Simulation summary

Q: What does PBE give for the (001) orthorhombic SrZrO₃ surface (Pnma) (5.8 Å thick film)?
A: The surface energy γ is 0.97 J m-2.

Q: What does PBEsol give for the (112̄0) hexagonal GaP surface (3.8 Å thick film)?
A: The surface energy γ is 0.66 J m-2.
Measurements on GaP (zinc-blende, F-43m) find a surface energy of 1.9 J/m² ((110) face).

Task: estimate the PBEsol result for the (101̄0) L11 NiCu surface (4.3 Å thick film).
Answer: surface energy γ 2.31 J m-2

Task: estimate the PET-OMat-S (machine-learned potential) result for the (001) orthorhombic NiGe surface (Pnma) (8.6 Å thick film).
Answer: surface energy γ 1.24 J m-2

Q: What does PBEsol give for the (100) WGeSi surface (P4/nmm) (8.1 Å thick film)?
A: The surface energy γ is 2.53 J m-2.

Task: estimate the PBE result for the (112̄0) Ca₂SbCl surface (P3m1) (9.2 Å thick film) (remark: doubtful: it includes the strain energy of another functional's geometry).
Answer: surface energy γ 0.48 J m-2

Q: What does r2SCAN give for the (100) surface of CoPtGeSi (P21) (14.4 Å film) (remark: doubtful: it includes the strain energy of another functional's geometry)?
A: The surface energy γ is 0.76 J m-2.

Q: What does PBE give for the (010) WMo₂ surface (Fmmm) (9.0 Å thick film)?
A: The surface energy γ is 2.94 J m-2.

Q: What does LDA give for the (100) surface of beta-Sn (I41/amd) (11.6 Å film)?
A: The surface energy γ is 0.58 J m-2.
In experiments on Sn (I41/amd), the mean surface energy is 0.68 J/m² (solid at melting point).

Q: What does PBE+D3 give for the (100) monoclinic Ga₂O₃ surface (6.0 Å thick film) (remark: doubtful: it includes the strain energy of another functional's geometry)?
A: The surface energy γ is 0.75 J m-2.

Q: What does PBEsol give for the (001) rock-salt PbSe surface (6.2 Å thick film)?
A: The surface energy γ is 0.19 J m-2.

Q: What does LDA give for the (112̄0) ordered PbS₀.₅Se₀.₅ surface (R3̄m) (8.6 Å thick film) (remark: doubtful: it includes the strain energy of another functional's geometry)?
A: The surface energy γ is 0.44 J m-2.

Task: estimate the PBEsol result for the (110) MnFeNi₂ surface (Pmmm) (4.0 Å thick film) (remark: not the ground state).
Answer: surface energy γ 2.37 J m-2

Task: estimate the PBEsol result for the (11-20) surface of VNbN2 (P-6m2) (7.1 Å film).
Answer: surface energy γ 3.14 J m-2

Task: estimate the SevenNet-l3i5 (machine-learned potential) result for the (112̄0) Li3N-type Na₃N surface (8.9 Å thick film).
Answer: surface energy γ 0.22 J m-2

Task: estimate the PBEsol result for the (010) surface of MgYRu (Cmcm) (9.1 Å film).
Answer: surface energy γ 1.50 J m-2